formula & symmetry & case & functional & result \\
\hline
CrSn2O6 & P42/mnm & -2.4% uniaxial strain along [110] & r2SCAN & strong optical absorption onset E_onset at 10 μm⁻¹ 1.570 eV; reflectivity R(λ = 589 nm) 14.23 %; optical constant n at 589 nm 2.040; extinction coefficient at 589 nm 0.521; optical constant n at 193 nm 1.945; extinction coefficient at 193 nm 1.099 \\
Ba2Cu4In3Ga & P-4m2 & - & PBEsol & formation energy per atom -0.18 eV per atom \\